Computed values

crystal	symmetry	theory	ΔH$_f$ [eV/atom]
Pt$_2$Sb$_3$	#194	PET-OMAD-S (machine-learned potential)	-0.3
CSi$_5$	#156	RPBE	0.3